DFT results

According to HSE06@PBE, monoclinic GeO₆Si₂ [C2] (+2.4% uniaxial strain along [001], other dimensions held) has a calculated lowest direct bandgap of 6.795 eV. According to PET-MAD-S 1.6 (machine-learned potential), tetragonal Cd₄MgSe₂Te₃ [I4̄m2] has a C44 of 20.02 GPa, a Poisson's ratio (Voigt–Reuss–Hill average) of 0.349, an isotropic aggregate V_P of 3.360 km/s, an isotropic aggregate V_S of 1.616 km/s and a Debye temperature from elastic constants of 170.5 K. At the PET-OMAD-S+D3(BJ) (machine-learned potential) level, hexagonal AlBNP [P6̄m2] shows a formation energy of -0.44 eV per atom. At the DFT-r2SCAN level, orthorhombic ordered PtSn₀.₅Si₀.₅ [Pmn2₁] (+2% biaxial strain in the (001) plane) shows a V/N of 17.6 Å³ per atom.